MeNCH2 adsorbed on hydroxylated α-Al2O3(0001), with 15.3 bridging OH per nm², coverage 0.73 per nm², intact by r2SCAN+rVV10 → d_min(H···N) for O-H···N hydrogen bonds donated by the surface 2.01 Å, largest Δr(C–N) upon adsorption 0.003 Å, largest Δr(C–H) upon adsorption -0.002 Å